Calculated properties

1. monoclinic Cs₂TlF₅ (cesium thallium fluoride) (space group C2/m, #12): r²SCAN occupation n_5p per Cs atom 5.9, normalized first moment of the occupied Cs 5p projected density of states about the VBM -4.49 eV, occupation n_6s per Tl atom 0.6, normalized first moment of the occupied Tl 6s projected density of states about the VBM -4.25 eV, occupation n_6p per Tl atom 0.6, normalized first moment of the occupied Tl 6p projected density of states about the VBM -2.34 eV
2. trigonal FeYSbO₆ (space group P312, #149): r2SCAN+U occupation n_4d per Y atom 1.0, normalized first moment of the occupied Y 4d projected density of states about the VBM -3.20 eV, occupation n_3d per Fe atom 5.6, normalized first moment of the occupied Fe 3d projected density of states about the VBM -5.82 eV, occupation n_5s per Sb atom 0.7, normalized first moment of the occupied Sb 5s projected density of states about the VBM -7.95 eV
3. monoclinic K₄GdNp₃O₁₂ (potassium gadolinium neptunium oxide) (space group C2/m, #12): r2SCAN+U occupation n_6d per Np atom 1.6, normalized first moment of the occupied Np 6d projected density of states about the VBM -3.86 eV, occupation n_5f per Np atom 3.6, normalized first moment of the occupied Np 5f projected density of states about the VBM -2.07 eV, occupation n_2p per O atom 4.7, normalized first moment of the occupied O 2p projected density of states about the VBM -2.85 eV
4. monoclinic InRuF₆ (indium ruthenium fluoride) (space group C2/m, #12): r2SCAN+rVV10 occupation n_2p per F atom 5.5, normalized first moment of the occupied F 2p projected density of states about the VBM -5.37 eV
5. Zr3NiAu2Al3 (space group P-62m): r²SCAN occupation n_3p per Al atom 2.5, occupied Al 3p band center relative to the Fermi level -3.24 eV
6. monoclinic Rb₁₂O₅F₂ (space group C2/m, #12): r2SCAN+rVV10 occupation n_4p per Rb atom 6.0, normalized first moment of the occupied Rb 4p projected density of states about the VBM -11.28 eV, occupation n_2p per O atom 5.4, normalized first moment of the occupied O 2p projected density of states about the VBM -0.42 eV, occupation n_2p per F atom 5.8, normalized first moment of the occupied F 2p projected density of states about the VBM -4.74 eV
7. monoclinic Au₆Ge₂Sb (space group C2/m, #12): r²SCAN occupation n_5d per Au atom 9.6, occupied Au 5d band center relative to the Fermi level -4.67 eV, occupation n_4s per Ge atom 1.8, occupied Ge 4s band center relative to the Fermi level -8.17 eV, occupation n_4p per Ge atom 2.6, occupied Ge 4p band center relative to the Fermi level -3.94 eV
8. Eu2VO4(SO4) (space group I-4m2): r²SCAN occupation n_5d per Eu atom 1.0, occupied Eu 5d band center relative to the Fermi level -5.25 eV, occupation n_4f per Eu atom 6.6, occupied Eu 4f band center relative to the Fermi level -0.65 eV, occupation n_3d per V atom 2.9, occupied V 3d band center relative to the Fermi level -5.20 eV
9. orthorhombic ErRhSi (erbium rhodium silicide) (space group Pnma, #62): r²SCAN occupation n_5d per Er atom 2.2, occupied Er 5d band center relative to the Fermi level -2.76 eV, occupation n_4d per Rh atom 8.3, occupied Rh 4d band center relative to the Fermi level -3.05 eV, occupation n_3p per Si atom 2.9, occupied Si 3p band center relative to the Fermi level -3.32 eV
10. monoclinic Na₂UHfN₄ (sodium uranium hafnium nitride) (space group P2/m, #10): r²SCAN occupation n_2p per N atom 4.0, normalized first moment of the occupied N 2p projected density of states about the VBM -2.28 eV
11. tetragonal Ho-Pt-In compound Ho₁₂Pt₇In (space group I4/mcm, #140): r²SCAN occupation n_5p per In atom 2.5, occupied In 5p band center relative to the Fermi level -1.73 eV
12. triclinic C₁₆H₂₆N₂S₂ (space group P-1, #2): r2SCAN+rVV10 occupation n_3p per S atom 3.8, normalized first moment of the occupied S 3p projected density of states about the VBM -3.86 eV
13. monoclinic Rb₄P₂S₆·6H₂O (space group P2₁/c, #14): r²SCAN occupation n_4p per Rb atom 6.0, normalized first moment of the occupied Rb 4p projected density of states about the VBM -9.90 eV, occupation n_1s per H atom 0.4, normalized first moment of the occupied H 1s projected density of states about the VBM -7.76 eV, occupation n_3p per P atom 2.3, normalized first moment of the occupied P 3p projected density of states about the VBM -4.69 eV
14. LaGaOS2 (space group Pca21): r²SCAN occupation n_4p per Ga atom 1.3, normalized first moment of the occupied Ga 4p projected density of states about the VBM -4.15 eV, occupation n_2p per O atom 4.7, normalized first moment of the occupied O 2p projected density of states about the VBM -1.86 eV, occupation n_3p per S atom 4.6, normalized first moment of the occupied S 3p projected density of states about the VBM -2.19 eV
15. rhombohedral MgAlC (magnesium aluminum carbide) (space group R-3m, #166): r2SCAN+rVV10 occupation n_3p per Al atom 1.8, occupation n_2p per C atom 4.0, occupied C 2p band center relative to the Fermi level -4.06 eV
16. CrB4 (space group Pnnm): r²SCAN occupation n_3d per Cr atom 5.2, occupied Cr 3d band center relative to the Fermi level -3.02 eV, occupation n_2p per B atom 2.4, occupied B 2p band center relative to the Fermi level -5.71 eV